First-principles data

| Crystal | Symmetry | Case | Functional | Remark | Result |
|---|---|---|---|---|---|
| Lu3Rh2In3 | P-62m | - | r2SCAN meta-GGA | the crystal is unstable | −ΔE for reaction with Mg(s) 0.10 eV per Mg atom |
| IrO2(100) on top of CuAl2(211) | - | - | r2SCAN+rVV10 | - | work of separation W_sep 4.41 J/m2; shortest interatomic distance across the interface 1.75 Å; ΔΦ (film relative to the substrate) 1.89 eV |
| MgF2(110) deposited on TiO2(110) (P4_2/mnm), fit 4 | - | - | r2SCAN+rVV10 with HSE06 band edges | - | Ev(film) - Ev(substrate) -2.81 eV; Ec(film) - Ec(substrate) 3.45 eV |
| Pnma PbBi2S4(001) on F-43m InP(110) | - | - | r2SCAN+rVV10 | - | work of separation W_sep 0.803 J/m2; shortest interatomic distance across the interface 2.10 Å; dipole potential step across the interface 0.396 eV |
| I4/mmm SnF4(001) on Pm-3m BaSnO3(100) | - | - | r2SCAN+rVV10 with HSE06 band edges | - | Ev(film) - Ev(substrate) -4.27 eV; Ec(film) - Ec(substrate) -1.32 eV |
| I4/mcm CoSn2(101) on Fm-3m TiC(100) | - | - | r2SCAN+rVV10 | - | work of separation W_sep 1.60 J/m2; shortest interatomic distance across the interface 1.82 Å; ΔΦ (film relative to the substrate) -0.231 eV |
| chalcopyrite As2SiZn | #122 | (1 1 0)-oriented surface | r2SCAN+rVV10 | - | ionisation energy 5.38 eV |
| P63/mmc Ti2AlC(0001) on Pm-3m ZrRu(111) | - | - | r2SCAN+rVV10 | - | work of separation W_sep 4.57 J/m2; shortest interatomic distance across the interface 2.37 Å; ΔΦ (film relative to the substrate) 0.698 eV |
| BiOCl/SnS bilayer | - | - | r2SCAN+rVV10 with HSE06 band edges | - | Ec(top layer) - Ec(bottom layer) -1.69 eV |
| anti-K2NiF4-type As2Ca4O | - | - | HSE06 with spin-orbit coupling where it matters, at 300 K | - | HSE06 density-of-states hole mass mdh 0.75 m₀ |
| CuGeAs2 | I-42d | (101) surface | r2SCAN meta-GGA | - | E_surf 0.73 J/m2 |
| Bi(0001)–Al2O3(11−20) (corundum structure) interface | - | - | r2SCAN+rVV10 with HSE06 band edges | - | n-SBH 2.84 eV |
| BAs(110) deposited on ZnSnF6(01-12) | - | - | r2SCAN+rVV10 with HSE06 band edges | - | Ev(film) - Ev(substrate) 5.23 eV; Ec(film) - Ec(substrate) 0.655 eV |
| ScSi(001) on top of Ca3BN3(110) | - | - | r2SCAN+rVV10 | this method failed a lab check: work of separation | work of separation W_sep 1.18 J/m2 |
| Fm-3m PbS(111) on F-43m InP(111)B, fit 3 | - | - | r2SCAN+rVV10 with HSE06 band edges | - | Ev(film) - Ev(substrate) 0.175 eV; Ec(film) - Ec(substrate) -0.764 eV |
| AlAs(110) on top of PbTe(110) | - | - | r2SCAN+rVV10 | - | work of separation W_sep 0.405 J/m2; shortest interatomic distance across the interface 2.62 Å; dipole potential step across the interface 0.644 eV |